pristine monoclinic ZrO₂(-111), N atom (in C6H18N3Zr; bonded to 2 C and Zr, and to Zr of the surface; N-C 1.46 to 1.47 Å, N-Zr 2.24 Å, N-surface Zr 2.32 Å) of reacted Zr(NMe2)4 (split into C6H18N3Zr (on O and Zr) and C2H6N (on Zr)), coverage = 0.75/nm2 by HSE06 ΔSCF on r²SCAN+rVV10 geometries (remark: not checked against measurements; other products may be lower) → ΔEb(N 1s) vs. gas-phase Zr[N(CH3)2]4 (N bonded to 2 C and Zr) 0.42 eV
Ru(0001)-p(2×2)-O (θ = 1/4, hcp sites), N atom (bonded to 3 Si) of intact adsorbed trisilylamine, coverage = 0.99/nm2 by PBEsol ΔSCF on r²SCAN+rVV10 geometries (remark: not checked against measurements; at best metastable, as a reacted form is lower) → EB(N 1s) + Φ(adsorbate-free surface) − EB(N 1s of N bonded to 3 Si in gas-phase SiH₃(NSi₂H₆)) -0.72 eV
wurtzite AlN, Ta-on-Al substitution, charge +2, atom: N with 1 Ta at 1.94 Å and 3 Al at 1.94 to 1.96 Å, 1.9 Å from the defect by PBEsol ΔSCF on r²SCAN geometries (remark: such values missed their lab check) → ΔEB(N 1s) relative to the perfect crystal 1.68 eV
beta-Si₃N₄, H-vacancy pair (Hᵢ–V_N), charge +2, on the N site with 3 Si at 1.73 Å, atom: N with 3 Si at 1.66 to 1.77 Å, 2.8 Å from the defect by PBEsol ΔSCF on r²SCAN geometries (remark: such values missed their lab check) → nitrogen 1s core-electron binding energy minus its value at the same site in the defect-free lattice 1.65 eV, N 1s binding energy minus its site-averaged value in the defect-free lattice 1.74 eV
a-SiO₂ (4.1 Si-CH₃/nm²), N atom (in a molecule with no bond to the surface; bonded to 2 C and Hf; one of 3 alike) of intact adsorbed HfCp(NMe2)3, coverage = 0.69/nm2 by r²SCAN ΔSCF on r²SCAN+rVV10 geometries (remark: not checked against measurements; one small patch, and a learned potential made the glass) → N 1s BE shift with respect to N attached to 2 C and one Hf in the free CpHf(NMe2)3 molecule -0.83 eV, initial-state N 1s CLS (ref.: N bonded to 2 C and Hf in gas-phase HfCp(NMe2)3) -0.14 eV, screening part of the nitrogen 1s core-level shift measured from N with 2 C and one Hf as bonded neighbours in CpHf(NMe2)3 vapour -0.69 eV
wurtzite GaN in P63mc, Ti on Ga's site, charge +1, atom: N with 1 Ti at 1.93 Å and 3 Ga at 1.99 Å, 1.9 Å from the defect by HSE06 ΔSCF on r²SCAN geometries (remark: such values missed their lab check) → ΔEB(N 1s) relative to the perfect crystal 0.54 eV
Si₃N₄/Al₀.₂₅Ga₀.₇₅N (polar faces), N atom (bonded to 1 Si at 1.84 Å, 1 Al at 1.91 Å and 2 Ga at 1.98 to 2.06 Å; 5.1 Å from the defect's centre; 0.7 Å into the Al0.25Ga0.75N from the interface at the N face (000-1) of Al0.25Ga0.75N) at an N vacancy (charge +2; spin moment 1 μB; 1.8 Å into the amorphous Si3N4 from the interface at the N face (000-1) of Al0.25Ga0.75N) in a stack by HSE06 ΔSCF (remark: atoms' shifts narrowly missed their lab check; one small model of the interface; the mean of any spin-split line; not converged with the cell's size) → N 1s core-level shift (CLS) from the mean binding energy inside the Al₀.₂₅Ga₀.₇₅N in the absence of the defect 1.26 eV
a-Al₂O₃ (7.2 F/nm²), N atom (bonded to 2 H and C, and to Al of the surface) of intact adsorbed aniline, coverage = 0.90/nm2 by HSE06 ΔSCF on r²SCAN+rVV10 geometries (remark: not checked against measurements; one small patch, and a learned potential made the glass; the surface is metastable, as it has a lower form; a bond of the surface opens) → N 1s binding energy shift relative to N bonded to 2 H and C in gas-phase aniline 2.04 eV
Si₃N₄/GaN (polar faces), N atom (bonded to 2 Si at 1.72 to 1.73 Å and 1 Ga at 1.95 Å; 1.3 Å into the amorphous Si3N4 from the interface at the Ga face (0001) of GaN) in a stack by PBEsol ΔSCF on HSE06 geometries (remark: atoms' shifts narrowly missed their lab check; one small model of the interface; includes this model's interface dipole) → core-level shift (CLS) of N 1s from its mean binding energy at interior sites of the GaN -0.27 eV, nitrogen 1s binding energy shift excluding final-state effects, measured from the average line inside the GaN -0.84 eV, final-state screening component of the N 1s XPS shift from the mean line in the bulk-like region of the GaN 0.57 eV
hydroxylated cubic bixbyite In₂O₃(111) (3.4 bridging OH/nm²), N atom (in C6H6N; bonded to H and C, and to In of the surface) of the adsorbed product of the step OH* + aniline → NHPh* + H2O, coverage = 0.56/nm2 by HSE06 ΔSCF on r²SCAN+rVV10 geometries (remark: not checked against measurements; the product may have lower forms) → N 1s binding energy shift relative to N bonded to 2 H and C in gas-phase aniline -3.42 eV
hydroxylated m-HfO₂(-111) with terminal and bridging OH coverages of 2.3 and 2.3 nm⁻², N atom (in C8H25N4Sn; bonded to 2 C and Sn, and to Hf of the surface; one of 2 alike) of reacted Sn(NMe2)4 (turned into C8H25N4Sn (with H from the slab, on Hf and O)), coverage = 0.76/nm2 by r²SCAN ΔSCF on r²SCAN+rVV10 geometries (remark: not checked against measurements; other products may be lower) → nitrogen 1s binding energy minus that of nitrogen bonded to 2 carbon atoms and one tin atom in gaseous Sn(NMe2)4 -0.02 eV, initial-state N 1s CLS (ref.: N bonded to 2 C and Sn in gas-phase Sn(NMe2)4) 1.26 eV, final-state (screening) part of the N 1s shift (relative to N bonded to 2 C and Sn in gaseous Sn(NMe2)4) -1.28 eV
InGaZnO₄ in P2/m, monoclinic, N-F pair (N_O–F_O), Ga and Zn ordered in rows, charge 0, on the O site with 2 Ga at 1.88 to 2.15 Å and 2 Zn at 1.97 Å and the O site with 2 Ga at 1.89 to 1.90 Å and 2 Zn at 1.99 to 2.34 Å, atom: N with 2 Ga at 1.86 to 1.90 Å and 2 Zn at 1.96 to 2.02 Å, part of the defect by HSE06 ΔSCF on r²SCAN geometries (remark: such values missed their lab check) → N 1s binding energy minus that of nitrogen substituting for oxygen in charge state -1 0.75 eV
Si(100)-(2×1) with the dangling bond of every dimer atom saturated by one F, N atom (bonded to 2 H and N; donating an H bond to F) of intact adsorbed N2H4, coverage = 0.85/nm2 by PBEsol ΔSCF on r²SCAN+rVV10 geometries (remark: not checked against measurements) → ΔBE(N 1s) vs. N bonded to 2 H and N in N₂H₄(g) 0.29 eV
clean Mo(110), N atom (bonded to 2 C and Ti) of intact adsorbed Ti(NMe2)4, coverage = 0.89/nm2 by PBEsol ΔSCF on r²SCAN+rVV10 geometries (remark: not checked against measurements; the hole is probably overscreened in this small cell; a charge-transfer final state, so the main line may lie higher) → ΔEB(N 1s) vs. gas-phase Ti[N(CH3)2]4 (N bonded to 2 C and Ti) after adding Φ of the adsorbate-free surface to the Fermi-referenced EB -0.09 eV
bare CoSi2(111), ending in a Si-Co-Si trilayer, N atom (in N2; bonded to N, and to Co of the surface) of reacted N2O (split into N2 (on Co) and O (on Si)), coverage 0.91 per nm² by PBEsol ΔSCF on r²SCAN+rVV10 geometries (remark: not checked against measurements; other products may be lower) → core-level N 1s binding-energy shift (relative to N bonded to N and O in gaseous N2O, after adding the adsorbate-free surface's work function) -7.10 eV
clean Cu(111), N atom (bonded to N and 2 C, and to Cu of the surface) of intact adsorbed Me2NNH2, coverage = 1.14/nm2 by RPBE ΔSCF on r²SCAN+rVV10 geometries (remark: not checked against measurements; the hole is probably overscreened in this small cell) → core-level N 1s binding-energy shift (relative to N bonded to N and 2 C in gaseous Me2NNH2, after adding the adsorbate-free surface's work function) 0.18 eV